As2Ga4PSb in I-42m, No. 121, on the lattice of In4PAs2Sb
functional: GGA-PBE
remark: without LO-TO splitting
top optical phonon: 241 cm-1

CdHgTe3Zn in P3m1, No. 156
functional: GGA-PBE
remark: without LO-TO splitting
top optical phonon: 169 cm-1